Calculated properties

| compound | case | theory | result |
|---|---|---|---|
| wurtzite AlN doped with 25% Lu on the cation sites | zero external stress, random alloy modelled by one Al$_{36}$Lu$_{12}$N$_{48}$ SQS | r²SCAN+rVV10 | average QTAIM atomic charge of Al 2.49 e; average QTAIM atomic charge of Lu 1.93 e; average QTAIM atomic charge of N -2.35 e |
| wurtzite Al$_{0.75}$Sc$_{0.25}$N doped with 16.7% Gd on the cation sites | zero external stress, random alloy modelled by one Al$_{28}$Sc$_{12}$Gd$_{8}$N$_{48}$ SQS | r²SCAN+rVV10 | average QTAIM atomic charge of Al 2.48 e; average QTAIM atomic charge of Gd 1.86 e; average QTAIM atomic charge of Sc 1.88 e; average QTAIM atomic charge of N -2.23 e |